DFT results

SnTi2O (Cmmm)
functional: MACE-MPA-0 (machine-learned potential)
volume: 16.2 Å³ per atom

Zr2SiAsTe2 (P-4m2), +0.75% biaxial strain in the (001) plane
functional: r2SCAN+D3(BJ)
volume: 23.2 Å³ per atom

ScPt2Ni (P4/mmm)
functional: SevenNet-l3i5 (machine-learned potential)
volume: 15.1 Å³ per atom

CdGeAsSb (Cc)
functional: DFT (r2SCAN)
volume: 28.3 Å³ per atom